DFT results

low-density amorphous structure of InGaZnO4 at 5.24 grams per cubic centimetre, O atom (bonded to 1 In and 2 Ga; 3.71 Å from the defect) at interstitial H (charge -1; as a hydroxyl; nearest metals Zn at 2.5 Å, Ga at 2.5 Å, In at 2.6 Å, In at 2.7 Å and Zn at 3.0 Å) by DFT (r2SCAN) (remark: such values missed their lab check; a learned potential made the glass; metals trap two of the electrons, and in HSE06 such forms are almost never as stable as charge +1; includes a lasting rearrangement of the glass) -> quadrupole coupling C_Q of ¹⁷O 5.55 MHz, field-gradient asymmetry η 0.28